formula & symmetry & method & electrons per atom (filled shells, Cs 5p) & band centre from the valence band top (filled shells, Cs 5p) [eV] & electrons per atom (filled shells, Bi 6s) & band centre from the valence band top (filled shells, Bi 6s) [eV] & electrons per atom (filled shells, Bi 6p) & electrons per atom (filled shells, Cd 4d) \\
\hline
Cs4Bi2CdCl12 & R-3m, #166 & r2SCAN+rVV10 & 6.0 & -6.64 & 1.9 & -8.96 & 1.9 & 10 \\